formula; case; method; remark; IAO atomic charge of aluminum in the electronic ground state [e]
amorphous Al2O3/amorphous In3GaZn2O8 heterostructure; "Al atom (bonded to 4 O at 1.80 to 2.18 Å and 1 S at 2.33 Å; bonded to the added S; 1.5 Å into the amorphous Al2O3 from the interface) at an O vacancy with added S (charge 0; 0.4 Å into the amorphous Al2O3 from the interface) in a stack"; HSE06; "one small model of the interface; includes a wider rearrangement of the stack"; 1.22
amorphous Al2O3 on amorphous InGaZnO4; "Al atom (bonded to 4 O at 1.76 to 1.83 Å; 2.7 Å from the defect's centre; 1.7 Å into the amorphous Al2O3 from the interface) at an O vacancy with added N (charge +4; spin moment 1 μB; 0.4 Å into the amorphous Al2O3 from the interface) in a stack"; HSE06; "one small model of the interface; includes a wider rearrangement of the stack; an unsure alignment; atoms move off their sites; the passivant doesn't stay bonded at the defect"; 1.39